DFT results

| formula | space group | case | theory | remark | result |
|---|---|---|---|---|---|
| Ag3Sn | - | (100)-oriented film, approximately 9 Å in thickness, {11-20}-oriented in the parent hexagonal frame, copper in place of the outermost silver | r2SCAN | doubtful | density of states within about 0.2 eV of the Fermi level 0.430 states/eV per atom |
| hexagonal MoN3Ta2 | P-6m2 | (11-20) surface, 8.7 Å thin film | PBEsol | - | density of states within about 0.2 eV of the Fermi level 0.393 states/eV per atom |
| rhombohedral CHf2 | R-3m | - | PBEsol | - | density of states within about 0.2 eV of the Fermi level 0.548 states/eV per atom; mean Fermi velocity 3.945 10⁵ m/s |
| trigonal Cl6K2Nb | P-3m1 | (0001) surface, 11.3 Å thin film | PBEsol | - | density of states within about 0.2 eV of the Fermi level 1.044 states/eV per atom |
| MnNiCu2 | I-4m2 | (100) surface, 7.2 Å film | MS-B86bl | - | density of states within about 0.2 eV of the Fermi level 0.417 states/eV per atom; spin polarisation near the Fermi level -14.92 %; largest spin moment on one atom 4.130 μB |
| monoclinic AlMo6Ti2 | C2/m | - | PBEsol | - | density of states within about 0.2 eV of the Fermi level 0.817 states/eV per atom |
| tetragonal CSnTi3 | P4/mbm | (100) surface, 8.9 Å thin film | LDA | - | density of states within about 0.2 eV of the Fermi level 1.008 states/eV per atom |
| Y2Zn6Ge3 | P-62m | (10-10) surface, 6.5 Å film | r2SCAN | - | density of states within about 0.2 eV of the Fermi level 0.405 states/eV per atom |